First-principles data

With r2SCAN+rVV10, we obtain for a TaAs (103)/Ru (0001) stack an interfacial work of separation of 3.75 J m-2, a minimum distance across the interface d_min of 2.39 Å and a contact potential difference Φ(film) − Φ(substrate) of -0.237 eV. Calculations on Ag on InGaAs2(001) with DFT (r2SCAN) yield an energy per unit interface area of 0.794 J m-2. With r2SCAN+rVV10, we obtain for a Ta4N5 (001)/TiC (100) stack an interfacial work of separation of 4.29 J m-2, a minimum distance across the interface d_min of 2.10 Å and a contact potential difference Φ(film) − Φ(substrate) of -1.79 eV. With r2SCAN+rVV10 with HSE06 band edges, we obtain for a MnPt (110)/Ba2ZnBi2 (011) stack (remark: this method failed a lab check: a barrier's change between two metals on one substrate) an n-type barrier height of 0.0934 eV and a p-type barrier height of -0.0616 eV.